First-principles data

r2SCAN molecular dynamics predicts that the recoil ejection of SiH from the surface of Si(111), with one H on each top Si atom (kick 25° from the outward normal at a random open azimuth to the group SiH as a whole, which has 3 Si-Si bonds to the surface and whose Si lies 1.50 Å below the highest atom, 1.15 nm² cell at 0 K, one trajectory after a recoil of 10.03 eV) has a potential energy change at 7.88 fs of 1.33 eV, a potential energy change at 15.02 fs of 3.43 eV, a potential energy change at 24.85 fs of 5.54 eV, a potential energy change at 37.5 fs of 6.57 eV, a potential energy change at 52.21 fs of 6.72 eV and a potential energy change at 71.81 fs of 7.47 eV.
r2SCAN molecular dynamics gives one impact of a neutral 25 eV He atom on W(100) without adsorbates (normally incident, aimed 1.87 Å from one top-layer W atom and 1.94 Å from another, substrate temperature 0 K, depths relative to the highest substrate atom, negative above it) (remark: one trajectory, not a mean) a potential energy change at 66.7 fs of 1.65 eV.
r2SCAN molecular dynamics predicts that one impact of a neutral 6.8 eV Xe atom on Pt(111) without adsorbates (incident at 30° from the normal, on a line that passes 0.41 Å from Pt at the top and 0.81 Å from Pt 2.3 Å below the top, slab at 0 K, depths below the host's highest atom, negative above it) (remark: one trajectory, not a mean) has a potential energy change at 129.6 fs of 2.31 eV, a potential energy change at 171.6 fs of 2.36 eV, a potential energy change at 207.6 fs of 2.95 eV, a potential energy change at 243.6 fs of 2.88 eV, a potential energy change at 279.6 fs of 2.53 eV and a potential energy change at 321.6 fs of 2.01 eV.
r2SCAN molecular dynamics gives the recoil ejection of Si(NH2) from the surface of (0001)-oriented beta-Si3N4 with 6.0 NH2 plus 6.0 NH per nm² of surface (COM kick to Si(NH2) along the outward normal, E_recoil = 22.62 eV, 3 Si-N bonds to slab, group's Si at depth 2.27 Å from topmost atom, A_cell = 1.50 nm², T = 0 K, one run) a potential energy change at 5.4 fs of 2.30 eV, a potential energy change at 10.84 fs of 5.91 eV, a potential energy change at 17.65 fs of 9.71 eV, a potential energy change at 25.56 fs of 12.24 eV, a potential energy change at 35.01 fs of 14.28 eV and a potential energy change at 45.03 fs of 14.96 eV.
r2SCAN molecular dynamics predicts that the recoil ejection of Cl from the surface of clean Cu(111) surface after addition of 1.5 Cl/nm² (T = 0 K, cell area A = 0.66 nm², E_recoil = 3.672 eV, outward and ⊥ surface, outermost Cl bound to 3 substrate Cu atoms, single trajectory) has a potential energy change at 13.45 fs of 0.65 eV, a potential energy change at 25.25 fs of 1.40 eV, a potential energy change at 42.32 fs of 2.17 eV, a potential energy change at 64.02 fs of 2.73 eV and a potential energy change at 85.92 fs of 3.02 eV.
r2SCAN molecular dynamics gives one impact of a neutral 35 eV Ar atom on fluorinated (-111)-oriented surface of monoclinic-phase HfO2 with fluorine at 18.3 atoms per square nanometre (incident along the normal, aimed at a point 0.1 Å from the highest Hf atom, on a line that passes 0.54 Å from F 1.8 Å above the top and 0.10 Å from Hf at the top, slab at 0 K, depths below the host's highest atom, negative above it) (remark: one trajectory, not a mean) a potential energy change at 214.7 fs of 14.21 eV and a potential energy change at 298.1 fs of 12.03 eV.
r2SCAN molecular dynamics predicts that one impact of a neutral 25 eV Ar atom on monolayer of MoS2 (incident along the normal, on a line that passes 0.98 Å from S at the top and 1.12 Å from Mo 1.6 Å below the top, slab at 0 K, depths below the host's highest atom, negative above it) (remark: one trajectory, not a mean) has a potential energy change at 1.2 fs of -0.02 eV, a potential energy change at 7.1 fs of 0.09 eV, a potential energy change at 13.1 fs of 1.02 eV, a potential energy change at 19.3 fs of 4.88 eV, a potential energy change at 26.6 fs of 10.95 eV and a potential energy change at 39.6 fs of 17.08 eV.
r2SCAN molecular dynamics gives the recoil ejection of OH from the surface of Si0.5Ge0.5(100), with OH on each dimer's Si and H on its Ge, on alternate sides of the row (5.792 eV of recoil energy imparted along the outward normal to the entire OH moiety, attached via 1 O–Si bond with its O lying 0.57 Å beneath the topmost atom, 1.22 nm² simulation cell, 0 K, single run) a potential energy change at 6.97 fs of 1.51 eV, a potential energy change at 15.38 fs of 2.95 eV, a potential energy change at 25.88 fs of 4.03 eV, a potential energy change at 40.88 fs of 4.77 eV and a potential energy change at 58.88 fs of 5.06 eV.